## clean (10-10) facet of Ru, reaction [C5H14NSi]* + Ru(EtCp)2 → EtCp* + [C5H14NSi]Ru(EtCp)* (Ru(EtCp)2 = bis(ethylcyclopentadienyl)ruthenium) at a full inhibitor layer of (dimethylamino)trimethylsilane (bound by SiMe3(NMe2) → SiC5H14N* + ½ H2; 2.2 per nm²), 0.92 nm² of surface per supercell
rev-vdW-DF2//r2SCAN+rVV10 results
remark: not checked against measurements; from a constrained structure, not a true saddle; its electronic state is in doubt; r2SCAN+rVV10's magnetism here may be an artefact
energy of the transition state with respect to the separated reactants: 3.87 eV
activation energy from the adsorbed state: 4.84 eV

## amorphous HfO2 film surface with an areal OH density of 6.7/nm², reaction O-H* + Hf(NMe2)4 → O-Hf(NMe2)3* + HNMe2 (Hf(NMe2)4 = tetrakis(dimethylamido)hafnium) at a full inhibitor layer of p-toluidine (bound by toluidine + OH* → C7H8N* + H2O; 4.2 per nm²), 1.19 nm² of surface per supercell
rev-vdW-DF2//r2SCAN+rVV10 results
remark: not checked against measurements; from a constrained structure, not a true saddle; one patch of a glass that a learned potential made
energy of the transition state with respect to the separated reactants: 5.48 eV
activation energy from the adsorbed state: 6.07 eV
ΔETS, inhibited minus uninhibited surface, each at its best site: 7.15 eV